Relaxed structures from a DFT study of these cases:
- bis(ethylcyclopentadienyl)ruthenium adsorbed on a full inhibitor layer of (dimethylamino)dimethyl(octyl)silane (bound by SiMe2(nOct)(NMe2) → SiC12H28N* + ½ H2; 1.9 per nm²) on bare Ru(0001)
- the reaction Ru(EtCp)2 → C14H17Ru* + H* (by C-H scission; Ru(EtCp)2 = bis(ethylcyclopentadienyl)ruthenium) at a full inhibitor layer of (dimethylamino)dimethyl(octyl)silane (bound by SiMe2(nOct)(NMe2) → SiC12H28N* + ½ H2; 1.9 per nm²) on bare Ru(0001)
- the reaction [C12H28NSi]* + Ru(EtCp)2 → EtCp* + [C12H28NSi]Ru(EtCp)* (Ru(EtCp)2 = bis(ethylcyclopentadienyl)ruthenium) at a full inhibitor layer of (dimethylamino)dimethyl(octyl)silane (bound by SiMe2(nOct)(NMe2) → SiC12H28N* + ½ H2; 1.9 per nm²) on bare Ru(0001)
- bis(ethylcyclopentadienyl)ruthenium adsorbed on a full inhibitor layer of (dimethylamino)dimethyl(octyl)silane (bound by SiMe2(nOct)(NMe2) → SiC12H28N* + ½ H2; 1.9 per nm²), less one molecule per cell, on bare Ru(0001)
- the reaction Ru(EtCp)2 → C14H17Ru* + H* (by C-H scission; Ru(EtCp)2 = bis(ethylcyclopentadienyl)ruthenium) at a full inhibitor layer of (dimethylamino)dimethyl(octyl)silane (bound by SiMe2(nOct)(NMe2) → SiC12H28N* + ½ H2; 1.9 per nm²), less one molecule per cell, on bare Ru(0001)
- the reaction [C12H28NSi]* + Ru(EtCp)2 → EtCp* + [C12H28NSi]Ru(EtCp)* (Ru(EtCp)2 = bis(ethylcyclopentadienyl)ruthenium) at a full inhibitor layer of (dimethylamino)dimethyl(octyl)silane (bound by SiMe2(nOct)(NMe2) → SiC12H28N* + ½ H2; 1.9 per nm²), less one molecule per cell, on bare Ru(0001)

They can include metastable forms and reference structures, such as a clean host or a free molecule. Learned potentials proposed many of the starting structures, and made any amorphous part.

A slab (C38H74N2Ru101Si2), relaxed in r2SCAN+rVV10 with the first 50 atoms held:
217
Lattice="13.485 0 0 -6.7425 11.6784 0 0 0 30" pbc="T T F"
Ru 0 1.557 6
Ru 2.697 1.557 6
Ru 5.394 1.557 6
Ru 8.091 1.557 6
Ru 10.788 1.557 6
Ru -1.349 3.893 6
Ru 1.348 3.893 6
Ru 4.045 3.893 6
Ru 6.742 3.893 6
Ru 9.439 3.893 6
Ru -2.697 6.229 6
Ru 0 6.229 6
Ru 2.697 6.229 6
Ru 5.394 6.229 6
Ru 8.091 6.229 6
Ru -4.046 8.564 6
Ru -1.349 8.564 6
Ru 1.348 8.564 6
Ru 4.045 8.564 6
Ru 6.742 8.564 6
Ru -5.394 10.9 6
Ru -2.697 10.9 6
Ru 0 10.9 6
Ru 2.697 10.9 6
Ru 5.394 10.9 6
Ru 1.348 0.779 8.126
Ru 4.045 0.779 8.126
Ru 6.742 0.779 8.126
Ru 9.439 0.779 8.126
Ru 12.136 0.779 8.126
Ru 0 3.114 8.126
Ru 2.697 3.114 8.126
Ru 5.394 3.114 8.126
Ru 8.091 3.114 8.126
Ru 10.788 3.114 8.126
Ru -1.349 5.45 8.126
Ru 1.348 5.45 8.126
Ru 4.045 5.45 8.126
Ru 6.742 5.45 8.126
Ru 9.439 5.45 8.126
Ru -2.697 7.786 8.126
Ru 0 7.786 8.126
Ru 2.697 7.786 8.126
Ru 5.394 7.786 8.126
Ru 8.091 7.786 8.126
Ru -4.046 10.121 8.126
Ru -1.349 10.121 8.126
Ru 1.348 10.121 8.126
Ru 4.045 10.121 8.126
Ru 6.742 10.121 8.126
Ru 5.383 1.548 10.229
Ru -0.007 1.561 10.246
Ru 2.699 1.558 10.247
Ru 8.096 1.561 10.25
Ru 10.785 1.552 10.237
Ru -1.334 3.899 10.249
Ru 1.35 3.896 10.24
Ru 0.005 6.221 10.243
Ru 2.702 6.214 10.224
Ru -1.358 8.573 10.229
Ru 1.341 8.568 10.231
Ru 4.067 8.566 10.244
Ru 2.699 10.897 10.249
Ru 4.033 3.9 10.259
Ru 6.744 3.892 10.269
Ru 9.435 3.896 10.262
Ru -2.699 6.233 10.261
Ru 5.397 6.229 10.253
Ru 8.089 6.226 10.254
Ru -4.053 8.562 10.266
Ru 6.75 8.558 10.259
Ru -5.393 10.897 10.252
Ru -2.695 10.896 10.257
Ru -0.007 10.897 10.264
Ru 5.395 10.898 10.254
Ru 12.107 0.744 12.274
Ru 1.358 0.751 12.279
Ru 4.068 0.778 12.346
Ru 6.738 0.812 12.314
Ru 9.451 0.772 12.296
Ru 2.715 3.137 12.293
Ru 5.368 3.12 12.312
Ru 8.12 3.116 12.3
Ru 10.769 3.12 12.283
Ru 4.086 5.424 12.304
Ru 6.724 5.435 12.318
Ru 9.46 5.444 12.308
Ru -1.388 5.452 12.299
Ru 0.06 7.743 12.322
Ru -2.674 7.762 12.287
Ru 2.703 7.776 12.3
Ru 5.396 7.804 12.296
Ru 8.101 7.785 12.332
Ru -4.06 10.123 12.297
Ru 4.063 10.126 12.303
Ru 6.742 10.115 12.296
Ru 1.378 10.158 12.293
Ru -0.003 3.057 12.376
Ru -1.328 10.084 12.385
Ru 1.323 5.452 12.539
C 1.348 7.07 13.812
C 5.191 1.195 14.134
H 2.443 7.525 14.051
H 6.329 1.058 14.229
H 1.791 1.738 14.64
H 5.041 2.204 14.566
N -0.017 2.827 14.558
H 0.854 9.377 14.578
H 0.312 0.748 14.674
H 11.7 1.709 14.745
H 11.458 3.464 14.746
Si 0.793 4.493 14.653
N -1.149 10.064 14.703
H -4.291 10.519 14.672
H 9.053 3.318 14.843
H 0.984 7.161 14.837
H -1.1 7.967 14.873
H -2.723 8.659 14.879
H 0.695 11.114 14.9
C 0.768 1.688 15.024
H 4.53 10.483 14.966
C -1.371 2.662 15.094
H 5.985 7.55 15.123
H 8.51 8.472 15.052
C 0.268 10.134 15.117
H 2.941 3.411 15.164
H 3.533 5.868 15.213
C 6.879 6.954 15.248
C 8.225 7.44 15.191
C -1.702 8.802 15.236
H -1.435 5.473 15.285
Si -2.057 11.512 15.316
H 9.858 0.694 15.432
C 9.101 6.324 15.408
H -3.305 6.361 15.43
C 6.93 5.546 15.481
H 6.075 4.894 15.561
C 8.303 5.149 15.601
H 3.858 8.166 15.566
C -3.815 10.943 15.568
C 2.335 4.139 15.723
C 8.796 3.758 15.825
C -0.47 5.35 15.785
H 2.291 0.079 15.9
H 6.911 2.711 15.873
C 4.542 10.831 16.011
H 0.802 1.659 16.125
C 3.249 5.301 16.111
H -0.16 6.331 16.14
H 5.449 11.438 16.104
H -1.366 2.651 16.194
H 0.37 9.932 16.192
C 10.064 0.023 16.274
H -1.697 8.797 16.337
H 9.732 3.796 16.393
H -3.827 10.186 16.36
H 2.426 11.094 16.422
C 7.782 2.863 16.514
H 4.186 4.893 16.512
H 2.627 8.938 16.537
H 2.003 3.625 16.636
C 3.641 8.521 16.582
H 8.209 1.884 16.727
H -0.623 4.727 16.67
H 6.447 0.347 16.944
H 1.736 6.671 16.852
H 5.654 9.198 16.866
C 4.643 9.617 16.929
C 5.361 0.245 17.039
H 4.909 2.373 17.049
H 10.199 0.632 17.172
C 2.683 6.232 17.182
Ru 7.873 6.59 17.181
H 2.7 1.393 17.383
H 7.435 3.308 17.45
H 4.662 6.944 17.626
C 3.647 7.354 17.563
C 4.827 1.513 17.725
H -1.543 11.062 17.704
H 4.499 9.932 17.973
H -2.573 4.844 18.055
H 2.441 5.629 18.066
C 3.391 1.431 18.231
H -2.434 7.372 18.193
H 1.005 2.889 18.403
H 12.213 0.878 18.519
H -1.237 2.642 18.535
H 5.476 1.75 18.578
H 3.372 3.539 18.618
H 3.399 7.736 18.561
H -4.773 8.977 18.67
H 3.251 0.495 18.783
C 8.339 7.972 18.807
C 6.967 7.594 18.907
H 6.12 8.259 18.857
C -2.254 5.364 18.961
H -1.164 5.395 18.967
C -2.84 6.768 19.01
C 9.148 6.799 18.95
C 12.037 1.76 19.143
C 3.015 2.624 19.106
C 8.256 5.693 19.128
C 6.913 6.181 19.098
H 6.019 5.587 19.215
H 8.55 4.664 19.266
H 10.974 1.786 19.391
C 1.516 2.75 19.364
H 1.047 0.648 19.5
H -2.575 4.771 19.82
H 1.32 3.66 19.945
H -2.522 7.259 19.938
C 0.907 1.558 20.095
H 3.551 2.558 20.061
C -0.582 1.718 20.396
H 12.577 0.888 21.03
H 1.455 1.4 21.031
H -0.737 2.632 20.982

A slab (C38H74N2Ru101Si2), relaxed in r2SCAN+rVV10 with the first 50 atoms held:
217
Lattice="13.485 0 0 -6.7425 11.6784 0 0 0 30" pbc="T T F"
Ru 0 1.557 6
Ru 2.697 1.557 6
Ru 5.394 1.557 6
Ru 8.091 1.557 6
Ru 10.788 1.557 6
Ru -1.349 3.893 6
Ru 1.348 3.893 6
Ru 4.045 3.893 6
Ru 6.742 3.893 6
Ru 9.439 3.893 6
Ru -2.697 6.229 6
Ru 0 6.229 6
Ru 2.697 6.229 6
Ru 5.394 6.229 6
Ru 8.091 6.229 6
Ru -4.046 8.564 6
Ru -1.349 8.564 6
Ru 1.348 8.564 6
Ru 4.045 8.564 6
Ru 6.742 8.564 6
Ru -5.394 10.9 6
Ru -2.697 10.9 6
Ru 0 10.9 6
Ru 2.697 10.9 6
Ru 5.394 10.9 6
Ru 1.348 0.779 8.126
Ru 4.045 0.779 8.126
Ru 6.742 0.779 8.126
Ru 9.439 0.779 8.126
Ru 12.136 0.779 8.126
Ru 0 3.114 8.126
Ru 2.697 3.114 8.126
Ru 5.394 3.114 8.126
Ru 8.091 3.114 8.126
Ru 10.788 3.114 8.126
Ru -1.349 5.45 8.126
Ru 1.348 5.45 8.126
Ru 4.045 5.45 8.126
Ru 6.742 5.45 8.126
Ru 9.439 5.45 8.126
Ru -2.697 7.786 8.126
Ru 0 7.786 8.126
Ru 2.697 7.786 8.126
Ru 5.394 7.786 8.126
Ru 8.091 7.786 8.126
Ru -4.046 10.121 8.126
Ru -1.349 10.121 8.126
Ru 1.348 10.121 8.126
Ru 4.045 10.121 8.126
Ru 6.742 10.121 8.126
Ru 5.385 1.548 10.226
Ru -0.008 1.561 10.245
Ru 2.701 1.558 10.249
Ru 8.097 1.562 10.248
Ru 10.785 1.552 10.238
Ru -1.335 3.899 10.248
Ru 1.349 3.895 10.241
Ru 0.006 6.219 10.244
Ru 2.699 6.213 10.226
Ru 5.396 6.23 10.249
Ru -1.356 8.573 10.23
Ru 1.342 8.567 10.233
Ru 4.066 8.564 10.245
Ru -5.393 10.896 10.249
Ru 2.699 10.897 10.248
Ru 4.033 3.899 10.261
Ru 6.742 3.892 10.267
Ru 9.435 3.897 10.265
Ru -2.698 6.233 10.258
Ru 8.087 6.226 10.254
Ru -4.051 8.564 10.263
Ru 6.749 8.56 10.261
Ru -2.695 10.896 10.256
Ru -0.005 10.897 10.263
Ru 5.395 10.897 10.256
Ru 12.105 0.74 12.275
Ru 1.359 0.751 12.28
Ru 4.07 0.777 12.346
Ru 6.744 0.81 12.31
Ru 9.452 0.771 12.297
Ru 2.713 3.138 12.295
Ru 5.369 3.119 12.317
Ru 8.12 3.117 12.301
Ru 10.768 3.12 12.283
Ru 4.088 5.424 12.305
Ru 6.715 5.429 12.306
Ru 9.457 5.438 12.307
Ru -1.387 5.45 12.299
Ru 0.059 7.741 12.326
Ru -2.658 7.768 12.279
Ru 2.704 7.773 12.305
Ru 5.39 7.804 12.296
Ru 8.099 7.782 12.341
Ru -4.053 10.132 12.291
Ru 4.061 10.126 12.303
Ru 6.736 10.123 12.293
Ru 1.381 10.158 12.292
Ru -0.012 3.054 12.379
Ru -1.326 10.086 12.387
Ru 1.317 5.448 12.548
C 1.347 7.067 13.819
C 5.235 1.228 14.111
H 2.444 7.518 14.058
H 6.374 1.08 14.215
H 5.095 2.237 14.547
H 1.757 1.687 14.578
N -0.042 2.797 14.558
H 0.859 9.372 14.624
H 0.266 0.718 14.699
Si 0.76 4.467 14.651
H -4.943 8.56 14.676
N -1.137 10.084 14.701
H -4.384 10.804 14.71
H 11.686 1.664 14.772
H 8.786 3.402 14.837
H 11.427 3.416 14.756
H 0.982 7.157 14.843
C 8.224 7.55 14.914
H -1.127 7.987 14.872
H -2.735 8.715 14.929
H 0.719 11.119 14.89
C 0.75 1.656 15.009
H -3.34 6.379 15.02
C -1.391 2.625 15.108
C 9.072 6.405 15.14
H 6.006 7.792 15.143
C 0.277 10.152 15.131
H 2.892 3.363 15.16
H 3.517 5.816 15.233
C 6.878 7.156 15.217
H 4.529 10.549 15.185
H -1.472 5.44 15.314
C -1.701 8.835 15.251
Si -2.027 11.548 15.292
C 8.251 5.312 15.564
C 6.9 5.785 15.6
C -3.802 11.061 15.603
C 2.296 4.096 15.723
H 3.805 8.192 15.658
H 9.908 0.784 15.8
C 8.702 3.914 15.815
C -0.496 5.327 15.795
H 6.036 5.197 15.862
H 2.424 0.205 16.099
H 0.84 1.645 16.104
C 3.226 5.24 16.124
H -0.181 6.316 16.123
H -1.376 2.627 16.209
H 6.807 2.961 16.227
H 9.719 3.935 16.218
H 0.36 9.985 16.214
C 4.536 10.828 16.249
H -3.826 10.21 16.291
H -1.662 8.83 16.352
H 5.445 11.424 16.393
H 4.155 4.804 16.516
C 10.061 0.012 16.561
H 1.954 3.578 16.63
H 2.406 11.093 16.594
C 7.772 3.117 16.714
H -0.631 4.719 16.696
C 3.613 8.487 16.698
H 2.596 8.899 16.707
H 8.194 2.136 16.934
H 1.734 6.611 16.895
C 5.354 0.305 17.019
H 6.425 0.53 16.987
H 4.702 2.375 16.98
Ru 8.126 6.966 17.019
H 5.626 9.131 17.01
C 4.622 9.56 17.096
C 2.678 6.158 17.213
H 10.165 0.505 17.533
C 4.605 1.495 17.63
H 4.672 6.86 17.626
C 3.652 7.267 17.613
H 3.533 1.275 17.669
H 7.592 3.64 17.657
H -1.498 11.112 17.681
H -2.153 6.242 17.949
H -3.331 8.806 18.044
H 2.437 5.541 18.086
H 4.486 9.816 18.157
H 0.372 2.535 18.306
H 9.991 4.102 18.298
H 7.565 9.552 18.269
H 0.571 0.784 18.427
C -4.151 8.178 18.362
C 7.968 8.574 18.488
H 2.531 3.065 18.579
H 3.437 7.596 18.637
C 9.457 6.809 18.763
C 0.161 1.664 18.933
C -2.736 6.057 18.857
H 12.56 1.546 18.972
C 5.09 1.857 19.031
H 6.172 2.021 19.001
H 4.73 3.979 19.044
C 7.232 7.448 18.959
H -1.913 4.07 19.084
C 10.597 4.559 19.081
C 8.147 6.362 19.125
H 6.173 7.421 19.161
H 7.892 5.373 19.475
C 2.883 3.045 19.615
C 4.412 3.097 19.616
H 4.934 0.997 19.692
H -2.153 6.485 19.682
H 2.651 0.913 19.872
H 10.118 4.348 20.04
H 2.495 3.96 20.078
C 0.76 1.814 20.328
C 2.288 1.839 20.334
H 4.77 3.249 20.64
H 0.379 2.73 20.794
H 0.416 0.986 20.955
H 2.65 1.825 21.369

A slab (C24H56N2Ru100Si2), relaxed in r2SCAN+rVV10 with the first 50 atoms held:
184
Lattice="13.485 0 0 -6.7425 11.6784 0 0 0 27.5" pbc="T T F"
Ru 0 1.557 6
Ru 2.697 1.557 6
Ru 5.394 1.557 6
Ru 8.091 1.557 6
Ru 10.788 1.557 6
Ru -1.349 3.893 6
Ru 1.348 3.893 6
Ru 4.045 3.893 6
Ru 6.742 3.893 6
Ru 9.439 3.893 6
Ru -2.697 6.229 6
Ru 0 6.229 6
Ru 2.697 6.229 6
Ru 5.394 6.229 6
Ru 8.091 6.229 6
Ru -4.046 8.564 6
Ru -1.349 8.564 6
Ru 1.348 8.564 6
Ru 4.045 8.564 6
Ru 6.742 8.564 6
Ru -5.394 10.9 6
Ru -2.697 10.9 6
Ru 0 10.9 6
Ru 2.697 10.9 6
Ru 5.394 10.9 6
Ru 1.348 0.779 8.126
Ru 4.045 0.779 8.126
Ru 6.742 0.779 8.126
Ru 9.439 0.779 8.126
Ru 12.136 0.779 8.126
Ru 0 3.114 8.126
Ru 2.697 3.114 8.126
Ru 5.394 3.114 8.126
Ru 8.091 3.114 8.126
Ru 10.788 3.114 8.126
Ru -1.349 5.45 8.126
Ru 1.348 5.45 8.126
Ru 4.045 5.45 8.126
Ru 6.742 5.45 8.126
Ru 9.439 5.45 8.126
Ru -2.697 7.786 8.126
Ru 0 7.786 8.126
Ru 2.697 7.786 8.126
Ru 5.394 7.786 8.126
Ru 8.091 7.786 8.126
Ru -4.046 10.121 8.126
Ru -1.349 10.121 8.126
Ru 1.348 10.121 8.126
Ru 4.045 10.121 8.126
Ru 6.742 10.121 8.126
Ru 5.384 1.548 10.222
Ru -0.005 1.562 10.249
Ru 8.1 1.561 10.241
Ru 10.788 1.552 10.242
Ru -1.338 3.9 10.248
Ru 1.35 3.897 10.245
Ru 0 6.221 10.239
Ru 2.699 6.214 10.237
Ru -1.359 8.575 10.228
Ru 1.341 8.564 10.233
Ru 4.064 8.568 10.241
Ru 2.701 10.897 10.248
Ru 2.7 1.556 10.262
Ru 4.035 3.898 10.267
Ru 6.742 3.892 10.254
Ru 9.434 3.894 10.255
Ru -2.699 6.236 10.257
Ru 5.395 6.233 10.259
Ru 8.089 6.225 10.254
Ru -4.051 8.565 10.255
Ru 6.743 8.558 10.258
Ru -5.393 10.898 10.259
Ru -2.695 10.899 10.258
Ru -0.007 10.894 10.261
Ru 5.394 10.898 10.253
Ru 1.356 0.749 12.286
Ru 12.113 0.748 12.278
Ru 6.754 0.803 12.299
Ru 9.452 0.776 12.294
Ru 2.707 3.116 12.315
Ru 5.392 3.109 12.301
Ru 8.118 3.134 12.298
Ru 10.762 3.114 12.285
Ru 4.1 5.436 12.31
Ru -1.391 5.457 12.292
Ru 6.747 5.451 12.307
Ru 9.446 5.452 12.307
Ru 0.057 7.744 12.317
Ru -2.699 7.763 12.295
Ru 2.7 7.784 12.308
Ru 5.412 7.793 12.304
Ru 8.102 7.779 12.307
Ru -4.061 10.113 12.3
Ru 4.055 10.13 12.299
Ru 6.751 10.108 12.305
Ru 1.379 10.155 12.289
Ru 4.079 0.772 12.351
Ru -0.029 3.074 12.374
Ru -1.328 10.085 12.389
Ru 1.317 5.463 12.535
C 1.337 7.072 13.813
C 5.308 1.24 14.076
H 2.423 7.531 14.078
H 6.452 1.077 14.174
H 5.207 2.252 14.516
H 3.058 2.841 14.532
H 1.358 1.396 14.581
N -0.088 2.935 14.557
Si 1.074 4.368 14.63
H 3.787 5.446 14.608
H 0.84 9.29 14.585
H 11.36 2.41 14.737
N -1.119 10.089 14.7
H -0.318 0.852 14.799
H 0.927 7.144 14.818
H 6.282 9.833 14.805
H -1.801 4.148 14.867
H -1.212 7.992 14.911
H -4.282 10.776 14.897
H 0.786 11.042 14.852
C 0.397 1.645 15.047
H 5.28 7.316 15.001
H -2.783 8.797 14.96
C -1.423 3.16 15.133
C 0.308 10.094 15.104
C 2.735 3.642 15.236
H 4.843 4.174 15.17
C -1.742 8.875 15.277
Si -1.922 11.598 15.31
C 3.879 4.654 15.382
H 3.904 10.017 15.379
H 4.629 11.587 15.649
C -3.7 11.214 15.714
C 6.02 9.926 15.876
H 2.538 0.453 16.022
H -0.564 5.785 15.957
C 4.636 10.551 15.995
H 0.534 1.661 16.138
C 0.386 5.281 16.149
C 5.128 7.521 16.075
H -1.397 3.063 16.226
H 2.584 3.107 16.187
H 4.114 7.928 16.164
H 0.411 9.926 16.184
H 6.772 10.595 16.31
H 7.156 8.168 16.367
H -1.693 8.891 16.376
H 1.091 6.024 16.522
C 6.145 8.558 16.54
H 6.113 5.672 16.594
H -3.727 10.53 16.569
C 3.989 5.32 16.748
H 6.668 0.559 16.871
C 5.21 6.227 16.882
C 5.599 0.345 16.979
H 0.227 4.557 16.954
H 3.086 5.898 16.97
H 4.281 10.536 17.031
H 5.087 2.445 17.106
H 4.038 4.53 17.505
H 6.044 8.686 17.627
H -1.212 11.138 17.628
H 3.829 1.371 17.68
C 4.914 1.524 17.677
H 5.331 6.488 17.94
H 0.923 0.702 18.311
H 0.766 2.461 18.335
H -0.582 1.451 18.848
H 2.853 3.012 18.772
C 0.505 1.545 18.871
C 5.388 1.718 19.115
H 6.472 1.87 19.117
H 5.067 3.827 19.409
H 5.215 0.787 19.666
H 2.951 0.716 19.82
C 3.187 2.862 19.804
C 4.716 2.884 19.843
C 1.041 1.559 20.298
C 2.567 1.586 20.365
H 2.803 3.721 20.366
H 0.674 0.671 20.822
H 0.636 2.424 20.835
H 5.05 2.887 20.887
H 2.891 1.461 21.404

A slab (C38H74N2Ru101Si2), relaxed in r2SCAN+rVV10 with the first 50 atoms held:
217
Lattice="13.485 0 0 -6.7425 11.6784 0 0 0 30" pbc="T T F"
Ru 0 1.557 6
Ru 2.697 1.557 6
Ru 5.394 1.557 6
Ru 8.091 1.557 6
Ru 10.788 1.557 6
Ru -1.349 3.893 6
Ru 1.348 3.893 6
Ru 4.045 3.893 6
Ru 6.742 3.893 6
Ru 9.439 3.893 6
Ru -2.697 6.229 6
Ru 0 6.229 6
Ru 2.697 6.229 6
Ru 5.394 6.229 6
Ru 8.091 6.229 6
Ru -4.046 8.564 6
Ru -1.349 8.564 6
Ru 1.348 8.564 6
Ru 4.045 8.564 6
Ru 6.742 8.564 6
Ru -5.394 10.9 6
Ru -2.697 10.9 6
Ru 0 10.9 6
Ru 2.697 10.9 6
Ru 5.394 10.9 6
Ru 1.348 0.779 8.126
Ru 4.045 0.779 8.126
Ru 6.742 0.779 8.126
Ru 9.439 0.779 8.126
Ru 12.136 0.779 8.126
Ru 0 3.114 8.126
Ru 2.697 3.114 8.126
Ru 5.394 3.114 8.126
Ru 8.091 3.114 8.126
Ru 10.788 3.114 8.126
Ru -1.349 5.45 8.126
Ru 1.348 5.45 8.126
Ru 4.045 5.45 8.126
Ru 6.742 5.45 8.126
Ru 9.439 5.45 8.126
Ru -2.697 7.786 8.126
Ru 0 7.786 8.126
Ru 2.697 7.786 8.126
Ru 5.394 7.786 8.126
Ru 8.091 7.786 8.126
Ru -4.046 10.121 8.126
Ru -1.349 10.121 8.126
Ru 1.348 10.121 8.126
Ru 4.045 10.121 8.126
Ru 6.742 10.121 8.126
Ru 5.379 1.547 10.232
Ru -0.007 1.56 10.241
Ru 2.696 1.559 10.242
Ru 10.782 1.551 10.238
Ru -1.338 3.897 10.243
Ru 1.352 3.893 10.238
Ru -2.689 6.227 10.249
Ru 0.008 6.216 10.249
Ru 2.703 6.211 10.227
Ru 8.107 6.216 10.242
Ru -1.356 8.573 10.229
Ru 1.34 8.565 10.232
Ru 4.06 8.564 10.242
Ru 6.739 8.565 10.249
Ru -5.396 10.9 10.245
Ru 2.697 10.895 10.25
Ru 8.093 1.551 10.254
Ru 4.029 3.903 10.256
Ru 6.746 3.893 10.27
Ru 9.441 3.902 10.259
Ru 5.4 6.223 10.255
Ru -4.05 8.56 10.263
Ru -2.697 10.897 10.257
Ru -0.009 10.898 10.261
Ru 5.391 10.9 10.254
Ru 12.099 0.747 12.271
Ru 1.344 0.761 12.27
Ru 4.084 0.791 12.329
Ru 6.73 0.803 12.308
Ru 9.456 0.755 12.293
Ru 2.715 3.139 12.292
Ru 5.352 3.121 12.296
Ru 8.116 3.085 12.291
Ru 10.778 3.108 12.277
Ru -1.37 5.437 12.318
Ru 4.08 5.419 12.305
Ru 6.767 5.456 12.332
Ru 0.067 7.743 12.321
Ru -2.678 7.788 12.303
Ru 2.7 7.77 12.304
Ru 5.366 7.815 12.286
Ru 8.06 7.81 12.318
Ru -4.058 10.115 12.295
Ru 4.063 10.123 12.302
Ru 6.728 10.126 12.288
Ru 1.373 10.156 12.291
Ru -0.014 3.056 12.375
Ru -1.33 10.073 12.378
Ru 9.434 5.42 12.49
Ru 1.323 5.443 12.552
H -2.688 6.246 13.4
C 1.359 7.062 13.82
H 2.462 7.514 14.053
C 5.146 1.169 14.173
C 8.296 5.557 14.228
H 6.276 1.045 14.264
H 7.874 7.835 14.254
C 7.5 6.779 14.415
H -4.468 11.101 14.36
H 8.04 2.598 14.473
H 0.302 0.71 14.638
H 1.785 1.708 14.627
H 4.974 2.169 14.607
N -0.036 2.785 14.558
H 0.903 9.482 14.557
Si 0.746 4.461 14.657
N -1.14 10.047 14.68
H 11.696 1.645 14.765
H 11.435 3.401 14.777
H 1.012 7.149 14.851
H -0.923 7.972 14.92
H -2.595 8.498 14.878
H 0.645 11.203 14.909
C 0.759 1.643 15.003
C -1.38 2.603 15.109
C 0.27 10.199 15.102
H 4.621 10.285 15.116
C 7.75 4.605 15.177
C -1.599 8.762 15.242
H 2.875 3.39 15.27
H -1.515 5.417 15.309
C -3.923 10.864 15.288
Si -2.144 11.439 15.273
H 9.962 0.526 15.435
C 8.257 3.218 15.377
H 9.348 3.241 15.439
H 3.434 5.847 15.387
C 6.453 6.532 15.383
H -3.991 9.785 15.418
H 5.684 7.227 15.68
H 3.761 8.042 15.748
C 2.231 4.104 15.801
C 6.596 5.178 15.81
C -0.529 5.321 15.77
H 0.793 1.59 16.102
H -0.213 6.317 16.072
C 4.587 10.665 16.148
H -4.489 11.318 16.105
H -1.354 2.587 16.21
H 0.377 9.979 16.173
C 3.112 5.264 16.259
H -1.61 8.805 16.341
H 5.508 11.246 16.279
C 3.382 11.58 16.32
H 6.582 2.378 16.445
Ru 8.307 6.293 16.437
H 5.958 4.672 16.517
H 2.467 11.003 16.469
C 7.654 2.515 16.578
H 8.105 1.534 16.725
H 1.843 3.574 16.683
H -0.631 4.735 16.689
H 4.029 4.846 16.687
H 2.552 8.885 16.68
C 3.544 8.423 16.753
H -2.311 6.826 16.928
H 1.578 6.623 16.986
C 5.116 0.069 17.069
H 6.208 0.136 17.079
H 4.583 2.187 17.1
H 5.576 9.007 17.109
C 4.585 9.478 17.109
H 10.243 0.558 17.187
H -4.027 8.916 17.192
C 2.512 6.169 17.331
H 10.791 4.002 17.4
C -3.273 6.812 17.412
H 2.424 1.126 17.458
H 7.805 3.104 17.485
C -4.178 7.91 17.546
H -1.873 10.862 17.672
C 4.55 1.318 17.769
C 3.469 7.281 17.759
H 4.472 6.858 17.913
C 9.649 5.673 18.067
H 4.408 9.825 18.136
H 2.242 5.55 18.196
C 3.129 1.172 18.295
C 10.361 4.388 18.329
C 8.168 7.452 18.273
H 7.302 8.039 18.536
H 5.201 1.573 18.615
H 0.664 2.412 18.597
C 8.379 6.074 18.591
H 12.017 1.686 18.679
H 2.988 3.271 18.71
H 9.654 3.634 18.684
H 3.159 7.689 18.728
H 3.038 0.22 18.829
H 5.419 11.629 18.913
H -1.288 5.326 19.01
H 7.7 5.438 19.14
C 2.721 2.328 19.201
C 11.899 0.885 19.413
C -2.018 4.597 19.367
C 1.231 2.338 19.534
H -1.491 3.668 19.582
H 10.839 0.838 19.673
H 1.021 0.2 19.767
H 3.306 2.288 20.128
H 0.989 3.239 20.108
C 0.778 1.112 20.323
H -2.435 4.977 20.302
C 12.77 1.096 20.645
H -0.991 2.029 21.148
H 1.355 1.067 21.253
H 12.568 0.293 21.361
